{"compound": "frolovite (CaB2O8H8)", "method": "DFT-HSE06", "calculated band gap Eg [eV]": 7.3}